Calculated properties

| formula | symmetry | system | theory | remark | result |
|---|---|---|---|---|---|
| V$_9$Ir | C2/m | (110) facet, 7.9 Å slab | PBEsol | - | near-Fermi-level density of states (DOS, window half-width ≈ 0.2 eV) 1.350 states/eV per atom |
| Hf$_2$Nb$_2$CN$_2$ | Imm2 | (010) facet, 11.2 Å slab | r²SCAN+SOC | - | near-Fermi-level density of states (DOS, window half-width ≈ 0.2 eV) 0.426 states/eV per atom |
| CoNiAs | F-43m | (110) facet, 5.7 Å slab | WC | - | near-Fermi-level density of states (DOS, window half-width ≈ 0.2 eV) 0.689 states/eV per atom |
| Sc$_2$TiZn$_3$ | P4/mmm | (110) facet, 9.1 Å slab | r2SCAN | - | near-Fermi-level density of states (DOS, window half-width ≈ 0.2 eV) 1.167 states/eV per atom |
| Hf$_4$NO | P2$_1$/c | (110) facet, 9.3 Å slab | LDA | - | near-Fermi-level density of states (DOS, window half-width ≈ 0.2 eV) 0.767 states/eV per atom |
| HfTa$_2$TiSe$_8$ | Cm | 2D sheet, 1 layer thick | LDA | - | near-Fermi-level density of states (DOS, window half-width ≈ 0.2 eV) 0.497 states/eV per atom |
| Ti$_6$CoS$_2$ | P-62m | - | PBEsol | - | near-Fermi-level density of states (DOS, window half-width ≈ 0.2 eV) 0.658 states/eV per atom; arithmetic mean of the Voigt and Reuss shear moduli 90.34 GPa; E$_{VRH}$ 228.7 GPa; elastic constant C$_{11}$ 281.9 GPa; elastic constant C$_{12}$ 106.2 GPa; elastic constant C$_{13}$ 107.2 GPa |
| BaSrMgPd | R3m | (11-20) facet, 9.1 Å slab | r2SCAN | - | near-Fermi-level density of states (DOS, window half-width ≈ 0.2 eV) 0.636 states/eV per atom |
| Y$_3$CuGa$_2$Al$_3$ | P-62m | (10-10) facet, 17.9 Å slab | PBEsol | - | near-Fermi-level density of states (DOS, window half-width ≈ 0.2 eV) 0.408 states/eV per atom |
| Pd$_2$Au$_3$In$_8$ | Cmmm | (100) facet, 9.2 Å slab | PBEsol | - | near-Fermi-level density of states (DOS, window half-width ≈ 0.2 eV) 0.429 states/eV per atom |
| TiAgAl$_2$ | I-4m2 | (100) facet, 9.7 Å slab | HSE12 | - | near-Fermi-level density of states (DOS, window half-width ≈ 0.2 eV) 0.526 states/eV per atom |
| PdSnSe$_2$ | R-3m | (11-20) facet, 7.9 Å slab | r2SCAN | - | near-Fermi-level density of states (DOS, window half-width ≈ 0.2 eV) 0.574 states/eV per atom |
| Ru$_2$PtNiAl$_4$ | R-3m | (11-20) facet, 6.3 Å slab | PBEsol | - | near-Fermi-level density of states (DOS, window half-width ≈ 0.2 eV) 0.554 states/eV per atom |
| InGeTe3 | P21/m | (010) surface, 4.2 Å film | r2SCAN | - | near-Fermi-level density of states (DOS, window half-width ≈ 0.2 eV) 0.259 states/eV per atom |
| CaRhIrSn$_2$ | P4/nmm | (100) facet, 4.4 Å slab | PBEsol | doubtful | near-Fermi-level density of states (DOS, window half-width ≈ 0.2 eV) 0.714 states/eV per atom |
| MgZrSb | I4/mmm | - | LDA (VWN) | - | near-Fermi-level density of states (DOS, window half-width ≈ 0.2 eV) 0.464 states/eV per atom |